First-principles data

Formula & Symmetry & System & Method & Workfunction [eV] \\
\hline
Al1 Ca6 Mg1(101) surface & I4/mmm, #139 & top layer Ca, then Ca and Al & r2SCAN & 2.86 \\
Al1 Cu2 S3(010) surface & Imm2, #44 & top layer CuS, then AlS & r2SCAN & 5.84 \\